Calculated properties

Q: What does r2SCAN give for interstitial C at the metastable form of the coincidence interface of IrAl(110) with O-terminated α-quartz SiO2(0001) (areal solute density 1/1.27 nm⁻², commensurate 10:6 surface cells, θ = 0°, ε(SiO2) = 1.4%, -0.6%) (remark: not checked against measurements; an idealized interface, with no sites tried inside the SiO2; the partner has distorted; the clean interface may be only metastable; the host has moments that may be an artifact)?
A: The segregation energy at the most stable site, relative to an interstitial site in bulk IrAl (negative = favourable) is -5.11 eV.

Q: What does HSE06 give for an interstitial Ni atom in ZrO2 (P42/nmc) (remark: a further charge may be stable; a lower state may be missing; this method missed its lab check)?
A: The max. stable charge state q is 4 e and the lowest thermodynamically stable charge state is 0.00 e.

Task: estimate the HSE06 result for a Si atom (bonded to 1 N at 1.81 Å, 2 Si at 2.32 to 2.44 Å and 1 Ge at 2.55 Å; 0.5 Å into the Si0.75Ge0.25 from the interface) in a stack of nitrided SiO2 on Si0.75Ge0.25(110) strained to Si (remark: one small model of the interface).
Answer: IAO-derived net atomic charge q(Si) in the ground state 0.43 e

Task: estimate the LAK on r²SCAN geometries result for a Zn atom (bonded to 5 O; to 4 O without the defect; 3.78 Å from the defect) at interstitial H (charge -1; as H on metal; nearest metals Ga at 1.7 Å, Ga at 1.8 Å, Ga at 3.2 Å, Ga at 3.3 Å and Ga at 3.6 Å) in amorphous Ga-Zn-O with Ga:Zn = 2:1 (remark: such values missed their lab check; a learned potential made the glass; usually not the lowest form at this charge; includes a lasting rearrangement of the glass; the sign means little, as η is near 1).
Answer: ⁶⁷Zn quadrupole coupling C_Q (eQV_zz/h) -24.2 MHz

Task: estimate the RPBE on r²SCAN+rVV10 geometries result for one W atom on free-standing single-layer 1H-MoS2 with a lone substitutional Nb on one Mo position (remark: not checked against measurements; the path crosses beside the opening; assumes that the spin changes freely; a lower state that displaces an atom of the sheet isn't counted).
Answer: ΔE‡ for passage through the sheet from the most stable site 2.59 eV

Task: estimate the r²SCAN on HSE06 geometries result for a complex of an As atom occupying a Si lattice site and the C vacancy in 4H-SiC (4H polytype, charge +2, spin 1/2, on the hexagonal site of C and the hexagonal site of Si, about C3v symmetry, nucleus: Si with 4 C at 1.87 to 1.90 Å, 3.15 Å from the atom with the most spin, mean of 3 alike).
Answer: integrated spin magnetization in the atom's Voronoi volume 0.012 electrons

Q: What does PBE0-D3(BJ)/SMD//B3LYP-D4 give for the aqueous oxidation of the In-P bond of In(OH)2(H2O)-PH2 (a cluster model of InP) by H2O2 with H3O⁺ (3 further explicit waters, etchant at 1 mol/L, its parts already together, multistep oxidation) (remark: this method missed its lab check; the metal has fewer neighbors than in many solids, so may react far more easily than its film; the metal may hold too few waters; ωB97M-V's barriers on metals are below measured ones)?
A: The ΔG‡(25 °C, largest rise from reactants or any earlier minimum, incl. off-path) is 96.0 kJ/mol and the base-10 logarithm of the per-bond Eyring rate in s⁻¹ at 25 °C and a pre-associated etchant concentration of 1 mol L⁻¹ is -4.0.

Q: What does HISS give for an interstitial N atom in wurtzite ZnO (spin state with total moment 0 μB for defect charge +3 and 1 μB for defect charge +2) (remark: the same atoms are lower as another defect; one charge is never the lowest (negative U))?
A: The configuration-coordinate difference ΔQ between the q = +3 and q = +2 equilibrium geometries is 4.70 amu^½ Å and the largest atom displacement on changing charge state, +3/+2 is 0.32 angstrom.